Calculated properties

Compound & System & Functional & Remark & Result \\
\hline
amorphous Al2O3 between TiN(001) electrodes with 5.2 more O per nm² & O atom (bonded to 2 Al at 1.83 to 1.91 Å and 1 Y at 2.26 Å; bonded to the added Y; 4.2 Å into the amorphous Al2O3 from the electrode's outer plane) at Y on Al's site (3.6 Å into the amorphous Al2O3 from the electrode's outer plane) in a stack & PBEsol ΔSCF on r²SCAN geometries & atoms' shifts narrowly missed their lab check; one small model of the interface; the stack has a lower, rebuilt form; includes a wider rearrangement of the stack; atoms move off their sites; the oxide's binding energies are probably too high & O 1s XPS peak position in binding energy (E$_{F}$ = 0, calibrated to one measured peak) 530.08 eV \\
bare wurtzite ZnO(10-10) & ordered monolayer of the thiol C8H18S (R-SH → RS* + H*, R = octyl, H* on a surface anion), 2-molecule cell, 3.98 molecules/nm² & BEEF-vdW on rev-vdW-DF2 geometries & not checked against measurements & reaction energy per molecule relative to the uncoated surface and gas-phase molecules (negative = favorable) -2.08 eV \\
2-atom W nanocluster on a single-layer 1T-PtSe$_{2}$ nanosheet & - & r²SCAN+rVV10 & this method missed its lab check; reactions weren't searched for, so a lower one may exist & energy of the configuration with broken surface bonds relative to the lowest-energy intact one -5.69 eV \\
scission of chemisorbed Ir(PF$_{3}$) into adsorbed Ir and adsorbed PF$_{3}$ on Al/Ir-terminated IrAl(110) & - & harmonic transition-state theory on optB88-vdW//rev-vdW-DF2 & the same calculation in rev-vdW-DF2 missed its lab check on barriers; no saddle, as the path falls straight to the products & log10(k$_{f}$/s⁻¹) at 200 °C 0.4; log10(k$_{f}$/s⁻¹) at 300 °C 2.4; log10(k$_{f}$/s⁻¹) at 400 °C 3.9; log10 k$_{b}$ (s⁻¹ per site, unit coverages) at 300 °C 3.3 \\